crystal; space group; case; functional; result
Al4N3As; Pmm2, #25; -; LDA; density of states within about 0.2 eV of the Fermi level 0.102 states/eV per atom
ZnLaSi; P-6m2, #187; +3% (0001) biaxial strain; r2SCAN-L; "density of states within about 0.2 eV of the Fermi level 0.685 states/eV per atom; mean Fermi velocity 3.317 10⁵ m/s; energy relative to the unstrained cell 20.43 meV/atom; mean in-plane stress, positive in tension 5.129 GPa"
CdZnPtRh; Pmmm, #47; in the unit cell of RhPtZnIn; MS0; density of states within about 0.2 eV of the Fermi level 0.412 states/eV per atom
Ni3MgS4; P-43m, #215; -; LDA; density of states within about 0.2 eV of the Fermi level 0.783 states/eV per atom
Pt2PdFe; P4/mmm, #123; [110] axis strained uniaxially by +0.75%; HSE06; "density of states within about 0.2 eV of the Fermi level 0.415 states/eV per atom; largest spin moment on one atom 3.836 μB; energy relative to the unstrained cell 0.728 meV/atom; uniaxial stress, positive in tension 1.922 GPa"
Ni3N; P6322; -; LDA; density of states within about 0.2 eV of the Fermi level 0.597 states/eV per atom
YInO2; R-3m, #166; -; SCAN; "density of states within about 0.2 eV of the Fermi level 0.206 states/eV per atom; mean Fermi velocity 5.217 10⁵ m/s"
V2Te; P4/nmm, #129; -; optB88-vdW; density of states within about 0.2 eV of the Fermi level 0.893 states/eV per atom